DFT results

TiN(001)/a-HfO2/TiN(001) MIM structure, added Al atom (bonded to 1 O at 1.86 Å and 4 N at 1.99 to 2.15 Å; 0.3 Å outside the electrode's outer plane) at Al on Ti's site (0.3 Å outside the electrode's outer plane) in a stack / LAK ΔSCF on r2SCAN geometries (remark: atoms' shifts narrowly missed their lab check; one small model of the interface; the stack has a lower, rebuilt form; the oxide's binding energies are probably too high) / core-level Al 2p binding energy (from the Fermi level, calibrated to one measured line): 74.93 eV